[transition-state theory on optB88-vdW//r²SCAN+rVV10] bare W(110), H2 adsorbed on a full inhibitor layer of trimethoxy(propyl)silane (bound by Si(nPr)(OMe)3 → SiC5H13O2* + CH2O* + ½ H2; 2.0 per nm²), 1.48 nm² cell (remark: r2SCAN+rVV10 missed its lab check on layers' densities and losses; the reference surface relaxed to a lower form): log10[k_des,mol (s⁻¹)] at 150 °C = 11.8, log10[k_des,mol (s⁻¹)] at 250 °C = 11.7, log10[k_des,mol (s⁻¹)] at 350 °C = 11.7, log10[k_des,mol (s⁻¹)] at 450 °C = 11.7
[transition-state theory on optB88-vdW//r²SCAN+rVV10] Si(100)-(2×1):H with one H per dimer atom, TiBr4 adsorbed, 1.18 nm² supercell (remark: not checked against measurements): log10[k_des,mol (s⁻¹)] at 150 °C = 11.7, log10[k_des,mol (s⁻¹)] at 250 °C = 12.7